Computed values

| crystal | space group | case | method | remark | result | lab value |
|---|---|---|---|---|---|---|
| KAsF$_4$ | C2, no. 5 | (001)-plane biaxial strain: +1.5% | G0W0+BSE | - | binding energy of the lowest Q = 0 exciton 2.273 eV; first bright exciton energy E$_X$ 6.275 eV; real part of the complex refractive index at 589 nm with excitonic effects 1.500 | - |
| MgY$_2$F$_8$ | C2/m, no. 12 | +3% strain along [010], no Poisson relaxation | HSE06+BSE | - | binding energy of the lowest Q = 0 exciton 2.269 eV; first bright exciton energy E$_X$ 7.537 eV; real part of the complex refractive index at 589 nm with excitonic effects 1.580 | - |
| Ca2LaTaO6 | C2/m | - | HSE06+BSE | doubtful | binding energy of the lowest Q = 0 exciton 0.590 eV; real part of the complex refractive index at 589 nm with excitonic effects 2.140 | - |
| Cl6GeRbSc | P312, no. 149 | - | HSE06+BSE | - | binding energy of the lowest Q = 0 exciton 1.285 eV; first bright exciton energy E$_X$ 3.139 eV; real part of the complex refractive index at 589 nm with excitonic effects 2.049 | - |
| CaFeBiHfO$_6$ | R3, no. 146 | - | HSE06+BSE | not the ground state | binding energy of the lowest Q = 0 exciton 0.581 eV; first bright exciton energy E$_X$ 2.922 eV; real part of the complex refractive index at 589 nm with excitonic effects 2.368 | - |
| SiO$_2$ | P2$_1$/c, no. 14 | (001)-plane biaxial strain: -1.6% | HSE06+BSE | - | binding energy of the lowest Q = 0 exciton 1.252 eV; real part of the complex refractive index at 589 nm with excitonic effects 1.555 | unstrained SiO2 (amorphous): refractive index = 1.46 (glass); unstrained SiO2 (α-quartz, P3121): exciton binding energy = 0.6 eV (single crystal, approximate, absorption edge minus first exciton peak) |
| post-aragonite SrCO$_3$ | - | - | HSE06+BSE | - | binding energy of the lowest Q = 0 exciton 2.261 eV; first bright exciton energy E$_X$ 5.908 eV; real part of the complex refractive index at 589 nm with excitonic effects 1.814 | SrCO3 (aragonite type, Pnma): refractive index = 1.62 (average over the principal directions) |
| KScMnCl$_6$ | P312, no. 149 | - | HSE06+BSE | - | binding energy of the lowest Q = 0 exciton 1.663 eV; first bright exciton energy E$_X$ 3.359 eV; real part of the complex refractive index at 589 nm with excitonic effects 1.759 | - |